Simulation summary

According to r2SCAN meta-GGA, CsLa(NH2)4 [Cc] has a mean Cs Bader volume of 38.5 Å^3, a mean La Bader volume of 20.6 Å^3, a mean N Bader volume of 20.2 Å^3 and a mean H Bader volume of 5.5 Å^3. At the r2SCAN meta-GGA level, Au11CaGa [C2/m] shows a number of 5d electrons per gold atom in filled states of 9.8, a normalized first moment of the occupied Au 5d projected density of states about EF of -4.47 eV, a number of 4s electrons per gallium atom in filled states of 1.4, a normalized first moment of the occupied Ga 4s projected density of states about EF of -7.25 eV, a number of 4p electrons per gallium atom in filled states of 2.6 and a normalized first moment of the occupied Ga 4p projected density of states about EF of -4.36 eV.